Simulation summary

Within DFT (PBE), Pb$_7$SnS$_4$Se$_4$ in Cmmm, No. 65 (remark: doubtful: it includes the strain energy of another functional's geometry) is found to have a formation energy per atom of -0.5 eV per atom. BaCd$_3$Te$_4$ (barium cadmium telluride) in Pm-3m, No. 221 was studied in DFT (PBEsol) (remark: doubtful: it includes the strain energy of another functional's geometry), where its formation energy per atom equals -0.4 eV per atom. Zn$_4$Sn$_2$SiGeN$_8$ in P1, No. 1 was studied in DFT (PBE), where its volume equals 12 A^3/atom. Within DFT (PBEsol), GeHfCSn in P3m1, No. 156 is found to have a density of states N(E) averaged over approximately E$_F$ ± 0.2 eV of 0.488 states/eV per atom and an average Fermi velocity of 3.707 10⁵ m/s. Within PET-MAD-S 1.6 (machine-learned potential), PbSi$_5$C$_6$ in P3m1, No. 156 is found to have a wavenumber of the lowest-lying optical phonon at the Brillouin zone centre (negative if imaginary) of 71.65 cm⁻¹. Within MACE-MPA-0 (machine-learned potential), orthorhombic perovskite barium metatitanate (+3% equibiaxial strain in (001), other strain components zero) is found to have a strain energy per atom of 21.98 meV atom⁻¹ and an average in-plane normal stress (+ tensile, − compressive) of 7.938 GPa. SnGeSTe in Cm, No. 8 (-3% [010] uniaxial strain) was studied in DFT (PBE), where its lattice parameter a equals 7.602 Å, its unit-cell edge length b equals 4.061 Å, its unit-cell edge length c equals 7.283 Å, its density equals 5.409 g/cm^3, its mean distance to the closest neighbouring atom equals 2.687 Å and its shortest S nearest-neighbour distance equals 2.611 Å. Within PET-MAD-S 1.6 (machine-learned potential), KInHf2O6 in P4/mmm (at 7.5 GPa) is found to have a volume of 13 A^3/atom.